[harmonic transition-state theory on RPBE//rev-vdW-DF2] the reaction AlH2(N(CH3)3)* → AlH(N(CH3)3)* + H* on Al/Ir-terminated IrAl(110) (remark: a bond is so stretched that an adsorbate may be little more than its pieces): log10 of the forward rate constant in s⁻¹ at 200 °C = 11.4, log10 of the forward rate constant in s⁻¹ at 300 °C = 11.7, log10 of the forward rate constant in s⁻¹ at 400 °C = 11.9, log10 of the reverse rate coefficient in s⁻¹ per surface site at 300 °C, for unit coverages of the reacting species = 9.6
[PBE0-D3(BJ)//ωB97X-D3(BJ)] process CrO2H2(g) + e⁻ → Cr(O)H2(g) + O⁺(g) + 2e⁻ (remark: not checked against measurements; the double hybrid and the other functionals disagree): thermochemical threshold at 0 K = 18.29 eV
[CCSD(T)//ωB97X-D3(BJ)] reaction FeH2(CO)2(g) + e⁻ → FeH(CO)2(g) + H⁻(g) (remark: not checked against measurements; some of this molecule's thresholds have a large triples correction; a ground state's spin is unsure): thermochemical threshold at 0 K = 1.92 eV
[optB88-vdW//r²SCAN+rVV10] a-Si3N4 with an areal density of 4.3 per nm² for NH2 and 4.3 per nm² for NH, reaction [C2H3O2]* + Hf(OtBu)4 → OtBu* + [C2H3O2]Hf(OtBu)3 (Hf(OtBu)4 = tetrakis(tert-butoxo)hafnium) at a full inhibitor layer of acetic acid (bound by AcOH + NH2* → C2H3O2* + NH3; 4.3 per nm²), less one molecule per cell,, 1.16 nm² cell (remark: not checked against measurements; an unconfirmed saddle; its edge-sharing tetrahedra may be unusually reactive; one patch of a glass that a learned potential made; the slab has a lower form): saddle-point energy relative to the isolated reactants = 1.56 eV
[r²SCAN ΔSCF on r²SCAN+rVV10 geometries] bare Ru(0001), surface Ru atom (bonded to 9 Ru, and to N and C of the adsorbate; 0.1 Å below the adsorbate-free surface's top heavy atom; one of 2 alike) beside intact adsorbed 1,3-dimethylimidazol-2-ylidene, coverage 0.99 per nm² (remark: its lab check passed, but had no case like this): Fermi-referenced Ru 3d5/2 XPS binding energy calibrated to a single measured peak = 279.94 eV, binding energy offset of the ruthenium 3d5/2 photoemission peak from the substrate's own peak = -0.06 eV, Ru 3d5/2 XPS shift due to initial-state effects, measured from the substrate's own peak = -0.07 eV, ΔBE_final(Ru 3d5/2) vs. substrate peak = 0.01 eV
[LDA on r²SCAN geometries] cubic CdTe (space group No. 216), CTB on (111), a rotation twin, under 3% tensile strain along the plane's normal, counting the work against that constant stress: electron potential energy discontinuity at the fault, positive if higher on the cation-face side = 0.000 eV
[rev-vdW-DF2] Au adatom on freestanding monolayer 2H-MoS2 under 2% biaxial tensile strain: thermodynamically stable charge state with the Fermi level at mid-gap = 0.00 e
[r²SCAN+rVV10] BuOH adsorbed on bare monoclinic WO3(001), coverage 0.92 per nm², intact: adsorbate binding energy Eb (more negative = stronger binding) = -1.55 eV